| Formula | Case | Theory | Remark | Result |
|---|---|---|---|---|
| breakdown of CH3C(CH)CH already adsorbed on tungsten (110) into CH3CCH* and CH* | - | r²SCAN+rVV10//rev-vdW-DF2 | not checked against measurements | reaction energy for separately adsorbed reactants and products -1.85 eV |
| Ti(OiPr)4 adsorbed on β-Si3N4(0001) with 6.0 NH2 and 6.0 NH per nm² | undissociated, 0.67 molecules/nm² | rev-vdW-DF2//r²SCAN+rVV10 | not checked against measurements | adsorption energy E_ads (negative = exothermic) -0.86 eV |
| wurtzite GaN with 50% Sc on the cation sublattice | (0001) film, +1% biaxial strain, one Ga24Sc24N48 SQS, lowest-barrier unconstrained switching path found, 48 f.u. | HSE06 on r²SCAN+rVV10 geometries | - | calculated energy band gap (at the transition state) 3.27 eV |
| sphalerite-structure ZnO:Mg (8.33 at.% of cations) | zero pressure, one Zn44Mg4O48 SQS | r²SCAN+rVV10 | the same calculation in HSE06 missed its lab check | calculated energy band gap (counting any defect levels) 1.30 eV |